First-principles data

At the rev-vdW-DF2//r2SCAN+rVV10 level, the reaction [CH3S]* + Ru(tmm)(CO)3 → [CH3S]Ru(tmm)(CO)2* + CO (Ru(tmm)(CO)3 = tricarbonyl(trimethylenemethane)ruthenium) at a full inhibitor layer of methanethiol (bound by MeSH → CH3S* + ½ H2; 6.2 per nm²) on clean TiN(100) (1.78 nm² cell) (remark: not checked against measurements) shows a ΔE_rxn (separated reactants → separated products) of 1.18 eV.
At the r2SCAN on r2SCAN+rVV10 geometries level, the reaction Si-H + HF → Si-F + H2 of one molecule with one Si-H bond in silicon-rich amorphous SiN:H containing 13 at.% hydrogen (modeled as Si52N56H16) (at one 1.47 Å bond picked as typical, with the attacked Si bonded to 1 H and 3 N, and the leaving H to 1 Si) (remark: barely checked against measurements; the glass is a bond-switching model; probably about 0.2 eV too low, to judge by coupled cluster on molecules) shows a ΔE‡ (relative to the separated gas molecule and glass) of 1.24 eV and an Ea (from the molecule's lowest state next to the bond) of 0.90 eV.
At the r2SCAN with semicore states level, a Zn atom (bonded to 4 O at 1.88 to 2.02 Å) in amorphous multicomponent oxide with In, Ga and Zn cations in a mole ratio of 3:1:2 (defect-free, quenched sample 5) (remark: such values missed their lab check; a learned potential made the glass; the sign means little, as η is near 1) shows a nuclear quadrupole coupling constant C_Q of ⁶⁷Zn of -16.0 MHz.
According to transition-state theory on ωB97M-V//r2SCAN+rVV10, the reaction [C4H9S]* + Ru(tmm)(CO)3 → [C4H9S]Ru(tmm)(CO)2* + CO (Ru(tmm)(CO)3 = tricarbonyl(trimethylenemethane)ruthenium) at a full inhibitor layer of butanethiol (bound by BuSH + OH* → C4H9S* + H2O; 3.0 per nm²) on hydroxylated (-111) surface of monoclinic ZrO2, with 4.5 bridging OH groups per nm² (1.33 nm² cell, gas at 10 Pa) (remark: not checked against measurements; an unconfirmed saddle; with estimated vibrations) has a log10 of the net turnover frequency in s⁻¹ at 150 °C, neglecting competing reactions of -11.2, a log10 of the net turnover frequency in s⁻¹ at 250 °C, neglecting competing reactions of -9.2 and a log10 of the net turnover frequency in s⁻¹ at 350 °C, neglecting competing reactions of -7.8.
According to r²SCAN, clean, atomically flat fcc Cu(110) (primitive surface cell) has a top interlayer relaxation Δd12 (negative = contraction) of -10.4 %.
At the r²SCAN level, a substitutional Hf impurity (Hf_Ge) in diamond-cubic germanium shows an unpaired electron number in the q = 0 state of 0.0, an unpaired electron number in the q = -1 state of 1 and a local magnetic moment on the Hf atom in charge state -1, within its PAW sphere of 0.30 μB.
At the LC-ωPBE-D3(BJ)/SMD//B3LYP-D4 with no outer waters and a literature proton hydration energy level, the acid dissociation [Cu(C2H3N3)(H2O)5]²⁺ ⇌ [Cu(C2H2N3)(H2O)5]⁺ + H⁺ in water (ligand, in any protonation state: 1,2,4-triazole) (remark: the same calculation in ωB97M-V/SMD missed its lab check; the method's mean absolute error on like measurements is 4.1 log units) shows a −log₁₀ Ka (T = 25 °C) of 7.2.
According to PBEsol ΔSCF on r2SCAN+rVV10 geometries, a Co atom (bonded to 5 C and Co; one of 2 alike) of gaseous dicobalt hexacarbonyl tert-butylacetylene (CCTBA) (isolated molecule) (remark: its calibration, in a metal, may not carry over; less sure for a transition metal in a compound) has a Co 2p3/2 binding energy (referenced to the vacuum level, calibrated to one measured line) of 786.84 eV.
According to GGA-PBEsol, C (carbon) (No. 227) (in tension along [211], other stresses relaxed) has a tensile stress (true) at 14% extension of 95.7 GPa, a tensile stress (true) at 14.5% extension of 95.6 GPa, a tensile stress (true) at 15% extension of 95.0 GPa and a tensile stress (true) at 15.6% extension of 93.3 GPa.
At the rev-vdW-DF2 level, an ordered monolayer of the phosphonic acid C11H25O4P (R-PO(OH)2 → RPO3H* + H*, R = 11-hydroxyundecyl, H* on a surface anion) on clean α-Al2O3(0001) surface (5.11 molecules per nm², 1 per cell) (remark: this kind of calculation missed its lab check; such tilts were far too large; protons moved, so the layer isn't quite the equation's product; includes a rearrangement of the surface) shows a tail tilt angle θ from the surface normal of 32 degrees.
At the r²SCAN level, a Ga atom (bonded to 4 O; 3.66 Å from the defect) at an O vacancy holding one H (charge +1; as H on metal; the missing O was bonded to 3 Ga; nearest metals Ga at 1.9 Å, Ga at 2.2 Å, Ga at 2.3 Å, Ga at 3.3 Å and Ga at 3.7 Å) in amorphous form of Ga2O3 (remark: such values missed their lab check; a learned potential made the glass; the sign means little, as η is near 1) shows a gallium-71 quadrupolar coupling C_Q of 16.9 MHz and an EFG tensor asymmetry of 0.95.
According to PBE0-D3(BJ) on r2SCAN+rVV10 geometries, the reaction B-O + H2 → B-H + H-O of one molecule with one B-O bond in BPSG with an atomic ratio B:P:Si = 3:2:14 (modeled as Si28B6P4O75) (at one 1.35 Å bond picked for a low transition state, with the attacked B bonded to 3 O, and the leaving O to 1 B and 1 Si at an angle of 134° to the bond) (remark: the same calculation in r2SCAN+rVV10 missed its lab check on reaction energies; the glass is a bond-switching model; the attacked bond doesn't fully break) has an energy change on reaction, starting from the free gas and the gas-free glass (negative when favoured) of 0.48 eV.
According to PW6B95-D3(BJ)//ωB97X-D3(BJ), an intermediate of the gas-phase ligand exchange Ru(dmpd)2 + Al(CH3)3 → Ru(dmpd)(CH3) + Al(dmpd)(CH3)2 (singlet, with both the old and the new bonds; dmpd: 2,4-dimethylpentadienyl) (remark: not checked against measurements) has an enthalpy minus the summed enthalpies of the isolated reactants, all at 298 K of -29.1 kJ/mol.
At the r2SCAN on HSE06 geometries level, Al incorporated on the Hf sublattice (Al_Hf) in o-hafnium(IV) oxide (No. 29) (charge 0, spin 1/2, about C1 symmetry, nucleus: Al with 6 O at 1.91 to 2.01 Å, part of the defect, 1.97 Å from the atom with the most spin) (remark: a lower, rearranged state exists; the electron may be partly the host's own; the isotropic part lacks core polarization) shows a ²⁷Al Fermi contact coupling A_iso of -23.9 MHz and a b(²⁷Al) = (A∥ − A_iso)/2 of 0.73 MHz.
According to r²SCAN, Ti substitution for Ni at the (011) TB in MnP-type NiSi (most stable site, one solute atom per 0.66 nm²) has a shortest Ti–Si interatomic distance involving the solute of 2.47 Å, a shortest Ti–Ni interatomic distance involving the solute of 2.58 Å, a Bader charge of solute Ti of 1.31 e and a Ti solute Voronoi volume of 13.5 Å^3.
At the r²SCAN level, an O atom (bonded to 1 Ga and 3 Zn; 3.65 Å from the defect) at an O vacancy holding two H (charge +2; as one H on metal and a hydroxyl; the missing O was bonded to 2 In and 2 Zn; nearest metals In at 2.0 Å, Zn at 2.5 Å, In at 2.8 Å, Zn at 3.1 Å and Zn at 3.5 Å) in amorphous multicomponent oxide with In, Ga and Zn cations in a mole ratio of 1:1:2 (remark: such values missed their lab check; a learned potential made the glass) shows an oxygen-17 quadrupolar coupling C_Q of -3.63 MHz and an EFG tensor asymmetry of 0.39.